clean (100) surface of TiN, surface Ti atom (bonded to 5 N, and to S of the adsorbate; 0.1 Å below the adsorbate-free surface's top heavy atom) beside intact adsorbed BuSH, surface concentration Γ = 0.86 nm⁻² by r2SCAN on r2SCAN+rVV10 geometries -> Bader charge of Ti (ground state) 1.82 e, Bader charge of Ti (with the core hole, counting its charge) 1.44 e
gas-phase reaction Y(NCO)3 → Y(NCO)2 + NCO by PBE0-D3(BJ) (remark: not checked against measurements) -> bond dissociation enthalpy at 298 K 503.5 kJ/mol, reaction entropy at 298 K and 1 bar 166 J/(mol K)
reaction Mo(CH2CHCH2)Cp(CO)2(g) + 9 O2(g) → Mo(s) + 10 CO2(g) + 5 H2(g) by r2SCAN+rVV10//rev-vdW-DF2 (remark: this method missed its lab check, putting depositions too far uphill) -> electronic reaction energy -35.57 eV, reaction free energy with each gas at 1 bar (200 °C) -38.73 eV, reaction free energy with each gas at 1 bar (300 °C) -39.26 eV, reaction free energy with each gas at 1 bar (400 °C) -39.80 eV
gaseous ZrCl3(NEt2) by PBE0-D3(BJ) -> dipole moment 4.12 D, HOMO energy -7.38 eV, computed HOMO-LUMO gap 5.49 eV, zero-point energy 373.8 kJ/mol, standard entropy at 298 K 499 J/(mol K), harmonic wavenumber of the strongest infrared band 409 cm-1
the gas-phase reaction WO(OtBu)4 → WO(OH)(OtBu)3 + Me2C=CH2 by transition-state theory on ωB97M(2)//ωB97M-V (remark: not checked against measurements) -> log10 of the high-pressure rate constant in s⁻¹ (200 °C) -7.1, log10 of the high-pressure rate constant in s⁻¹ (300 °C) -3.4, log10 of the high-pressure rate constant in s⁻¹ (400 °C) -0.7
amorphous oxide with a metal composition of In:Ga:Zn = 1:1:4, O atom (bonded to 1 In and 3 Zn; 4.00 Å from the defect) at an O vacancy holding two H (charge +2; as one H on metal and a hydroxyl; the missing O was bonded to 2 Ga and 1 Zn; nearest metals Ga at 1.8 Å, Zn at 1.9 Å, Ga at 2.0 Å, Ga at 3.2 Å and Ga at 3.4 Å) by HSE06 on r2SCAN geometries (remark: such values missed their lab check; a learned potential made the glass) -> quadrupole coupling C_Q of ¹⁷O 1.93 MHz
fluorinated β-Ga2O3(010), with 11.6 F per nm², reaction Ga* + 3 F* + 2 CH3COOH(g) → Ga vacancy + GaF(CH3COO)2(g) + 2 HF(g) at a top Ga atom (originally bonded to 3 F and 2 O), 1.37 nm² cell by RPBE//r2SCAN+rVV10 (remark: r2SCAN+rVV10 missed its lab check on which materials etch; the surface is metastable, as it has a lower form) -> overall reaction energy per atom removed 1.86 eV
AlN (P63mc), Sc on Al's site at the I1 stacking fault on (0001), charge 0 by PBEsol on r2SCAN geometries (remark: not checked against measurements) -> segregation energy (on the site nearest the fault plane, negative if bound) -0.032 eV
cobalt monosilicide (P2<sub>1</sub>3), C<sub>i</sub>, C at its preferred site, with 2 Si and 3 Co in its coordination shell by r2SCAN -> shortest C-Si distance 1.73 Å, shortest C-Co distance 1.81 Å, distance of C from the nearest ideal Si site 1.26 Å
HfO2 (Pca21), vacancy of O, charge -1, spin 1/2, on the O site with 4 Hf at a mean 2.18 Å, about C1 symmetry, nucleus: Hf with 6 O at 2.05 to 2.23 Å, 3.22 Å from the atom with the most spin by r2SCAN on HSE06 geometries (remark: hardly checked against measurements for such a metal; the electron may be partly the host's own; the orbital term is left out, and may be large; the isotropic part lacks core polarization) -> isotropic ¹⁷⁷Hf hyperfine coupling a -1.09 MHz, axial ¹⁷⁷Hf hyperfine coupling b (A∥ = a + 2b) 5.47 MHz
copper(3 3 5) slab (Fm-3m), off-cut from (111), not reconstructed by PBEsol (remark: not checked against measurements) -> work function 4.7 eV [experiment: Cu (Fm-3m): work function 4.8 eV (photoelectric)]
the gas-phase reaction Al(CH3CH(CH3)O)(CH3)2 + Si(OCH3)(OSiH3)3 → Al(OSi(OSiH3)3)(CH3)2 + CH3CH(CH3)OCH3, second reactant: a molecular model of a methoxy group; surface modeled: silica by transition-state theory with Eckart tunneling on r2SCAN-D4//ωB97X-D3(BJ) (remark: not checked against measurements) -> log10 of the rate constant in cm³ molecule⁻¹ s⁻¹ (100 °C, high-pressure limit) -32.1, log10 of the rate constant in cm³ molecule⁻¹ s⁻¹ (200 °C, high-pressure limit) -29.1, log10 of the rate constant in cm³ molecule⁻¹ s⁻¹ (300 °C, high-pressure limit) -27.1, log10 of the rate constant in cm³ molecule⁻¹ s⁻¹ (400 °C, high-pressure limit) -25.6
bare (0001)-oriented ruthenium surface, surface Ru atom (bonded to 9 Ru, and to Br of the adsorbate; level with the adsorbate-free surface's top heavy atom; one of 6 alike) beside reacted Br2 (split into 2 × Br (on Ru)), surface concentration Γ = 0.99 nm⁻² by r2SCAN on r2SCAN+rVV10 geometries (remark: other products may be lower) -> Bader charge of Ru (ground state) 0.04 e, Bader charge of Ru (with the core hole, counting its charge) -0.24 e, range of the initial-state Ru 3d5/2 shifts over the like atoms (highest less lowest) 0.10 eV
amorphous InGaZnO<sub>4</sub> surface with an OH density of 6.9 nm⁻², reaction O-H* + O-SiH3* → (O)2SiH2* + H2 (later ligand exchange; following O-H* + SiH3(NiPr2) → O-SiH3* + HNiPr2; the grafted Si is bonded to one O of the surface), 1.16 nm² supercell by ωB97M-V//r2SCAN+rVV10 (remark: not checked against measurements; may be largely strain; one patch of a glass that a learned potential made) -> reaction energy (to the separated products) -0.70 eV, reaction energy (to the adsorbed products, before desorption) -0.79 eV, desorption energy of the gaseous product 0.09 eV
cobalt disilicide(1 1 1) slab (Fm-3m), outer planes as cut: Co/Si/Si/Co at depths of 0.0/0.8/2.3/3.1 Å by rev-vdW-DF2 (remark: not checked against measurements) -> surface energy (at mid-range chemical potentials) 3.1 J/m², surface energy (Si-poor limit) 3.0 J/m², surface energy (Si-rich limit) 3.2 J/m²
gas-phase ligand exchange Ir(EtCp)(cod) + Al(CH3)3 → Ir(CH3)(cod) + Al(EtCp)(CH3)2, cod: 1,5-cyclooctadiene by PBE0-D3(BJ)//ωB97X-D3(BJ) (remark: not checked against measurements) -> reaction enthalpy at 298 K 174.4 kJ/mol
PtAl (P213), Pt on Al's site by RPBE + dilute-defect thermodynamics with r2SCAN vibrations (remark: not checked against measurements) -> log10 of the equilibrium concentration per lattice site at 400 °C (stoichiometric crystal) -10.2, log10 of the equilibrium concentration per lattice site at 400 °C (0.2 at.% excess Al) -21.6, log10 of the equilibrium concentration per lattice site at 400 °C (0.2 at.% excess Pt) -2.7
the gas-phase reaction SiMe2F2 → SiMeF2 + Me by a collision-limit estimate on ωB97M(2)//PBE0-D3(BJ) (remark: not checked against measurements) -> log10 of an upper bound on the high-pressure rate constant in s⁻¹ (200 °C) -26.9, log10 of an upper bound on the high-pressure rate constant in s⁻¹ (300 °C) -19.0, log10 of an upper bound on the high-pressure rate constant in s⁻¹ (400 °C) -13.4
amorphous TiO2, reaction Ti-O + H2 → Ti-H + H-O of one molecule with one Ti-O bond, at one 1.87 Å bond picked for a low transition state, with the attacked Ti bonded to 5 O, and the leaving O to 3 Ti at angles of 101° and 124° to the bond by r2SCAN on r2SCAN+rVV10 geometries (remark: barely checked against measurements; a learned potential made the glass; other bonds change too; probably about 0.2 eV too low, to judge by coupled cluster on molecules; the search is unsure in glasses with a metal; reducing the cations instead may be far more favourable; the attacked bond doesn't fully break) -> transition-state energy (relative to the free gas and the empty glass) 1.26 eV
one Ti atom on free-standing monolayer 1T-PtSe2 with two Se vacancies, one in each face and as close as they can be by HSE06+rVV10 on r2SCAN+rVV10 geometries (remark: the same calculation in r2SCAN+rVV10 missed its lab check; may not be converged) -> energy relative to the free atom (at the transition state for passing through) -5.68 eV
reaction Rh(acac)(cod)* + O* → Rh(acac)* + cyclo[CH(O)CH2CH2CHCHCH2CH2CH]* on Rh(111), acac: acetylacetonate, cod: 1,5-cyclooctadiene by optB88-vdW//rev-vdW-DF2 (remark: this method puts whole depositions too far uphill) -> reaction energy (each species adsorbed separately) 1.36 eV
Ni diffusion along the Σ7 (321)[-111] symmetric tilt grain boundary in bcc W by PBEsol (remark: the same calculation in r2SCAN missed its lab check) -> migration barrier of the Ni interstitial or interstitialcy (along [-111]) 0.45 eV, migration barrier of the Ni interstitial or interstitialcy (along [1-45]) 3.83 eV
a-In<sub>2</sub>O<sub>3</sub>, O atom (bonded to 4 In; 2.80 Å from the defect) at an O vacancy holding two H (charge 0; as two H on metals; the missing O was bonded to 4 In; nearest metals In at 2.1 Å, In at 2.4 Å, In at 2.7 Å, In at 2.8 Å and In at 3.5 Å) by r2SCAN (remark: not checked against measurements; a learned potential made the glass; includes a lasting rearrangement of the glass; with the core hole its sign may differ) -> initial-state O 1s binding-energy shift (relative to its element's mean in the defect-free film) 0.05 eV, initial-state O 1s binding-energy shift (relative to the same atom without the defect) -0.08 eV
amorphous InGaO_x (In/Ga = 1/2), In atom (bonded to 5 O; 2.98 Å from the defect) at interstitial H (charge -1; as a hydroxyl; nearest metals In at 2.4 Å, In at 2.7 Å, In at 2.7 Å, In at 2.8 Å and In at 3.0 Å) by HSE06 on r2SCAN geometries (remark: such values missed their lab check, which had only other elements; a learned potential made the glass; it may ionize in a larger cell; metals trap two of the electrons, and in HSE06 such forms are almost never as stable as charge +1; includes a lasting rearrangement of the glass) -> quadrupole coupling C_Q of ¹¹⁵In -166 MHz